bare Ru(0001), reaction [C2H3O2]* + HfCpCl3 → Cl* + [C2H3O2]Hf(C5H5)Cl2* (HfCpCl3 = trichloro(cyclopentadienyl)hafnium) at a full inhibitor layer of acetic acid (bound by AcOH → C2H3O2* + ½ H2; 7.6 per nm²), 1.57 nm² cell by rev-vdW-DF2//r2SCAN+rVV10 (remark: not checked against measurements; a product has no bond to the surface, and might desorb) → reaction energy (from the separated reactants to the adsorbed products) -0.86 eV
MoCl4_ads + BH2_ads → MoCl3_ads + BH2Cl_ads over Mo(110) by r2SCAN+rVV10//rev-vdW-DF2 (remark: this method puts whole depositions too far uphill) → reaction energy (each species adsorbed separately) 1.30 eV